DFT results

We ran PBEsol on HSE06 geometries on Ba on Hf's site next to W on Hf's site in monoclinic HfO2 (P21/c) (charge -1, spin 1/2, about C1 symmetry, nucleus: Hf with 7 O at 2.04 to 2.30 Å, 3.4 Å from the atom with the most spin) (remark: hardly checked against measurements for such a metal; the isotropic part lacks core polarization) and found that its Hf-177 isotropic HFCC is 29.4 MHz and its ¹⁷⁷Hf anisotropic hyperfine parameter b (A∥ = a + 2b) is 1.17 MHz.